α-cristobalite SiO2(101) with a single-silanol density of 4.9 nm⁻², band of the O-H stretch of weakly hydrogen-bonded OH bonded to Si (the lower in wavenumber of 2 such; 3 modes per cell) at the reacting site before the step O-SiMe3* + BCl3 → O-BCl2* + SiMe3Cl (earlier: SiMe3(NMe2) binds at O-H and loses NMe2 as HNMe2), supercell cross-section 1.6 nm² by r2SCAN+rVV10 (remark: such values missed their lab check in r2SCAN+rVV10) → lowest harmonic normal-mode frequency within the band 3689 1/cm, ω_harm (highest mode of the band) 3697 1/cm